Compound  Symmetry  System  Theory  Remark  Result
C  Fmmm  N substituting for C, 1 in 64  rVV10  -  calculated electronic gap between occupied and empty levels 0.000 eV
C11b tungsten disilicide  -  (001) slab, film 3.9 angstroms in thickness  LDA  doubtful: it includes the strain energy of another functional's geometry  surface energy 2.71 J m-2
willemite-II Si3N4  I-43d  Al substituting for Si, 16.7% Al  GGA-PBE  doubtful  total spin magnetic moment of the cell 0.013 μ_B; largest local spin magnetic moment μ_spin 0.001 μ_B
MoReS₃Se  #156  neutral sulfur-on-selenium antisite (S_Se), 24-atom simulation cell  PBE+D3(BJ)  doubtful: the cells may differ in a second way, such as a distortion that only some of them made, so their differences needn't come from the stated change  avg. 1NN radial relaxation around the defect (+ outward, − inward) -0.204 Å; largest displacement of a host atom 0.231 Å
ordered Ga₀.₂Al₀.₈P  #82  -  r²SCAN  doubtful  me* 0.34 m₀
zirconium molybdenum sulfide (ZrMoS₄)  #187  arsenic substituting for sulfur (As_S) (next to 3 Zr), with 25% arsenic  PBE+D3(BJ)  -  a 3.236 Å; c-axis length 12.77 Å; average distance from the impurity site to the 3 nearest atoms 2.876 Å; volume change per atom -0.061 %
cesium silver sulfide (Cs₅AgS₃)  #189  -  GGA-PBEsol  -  me* 0.35 m₀
Fe₃Co₅Pt₂ intermetallic  #123  -  GGA-PBEsol  -  density of states within about 0.4 eV of the Fermi energy 0.901 states/eV per atom; spin polarization near the Fermi level -55.71 %; largest local spin magnetic moment μ_spin 2.737 μ_B